First-principles data

4H-SiC in P63mc, Mg on Si's site next to Mg on Si's site, 4H polytype, charge -1, C1 but nearly Cs symmetry by RPBE at r2SCAN's lattice (remark: the ground state's spin is unsure) => average distance between the defect Mg atom and 4 neighboring C atoms 2.085 Å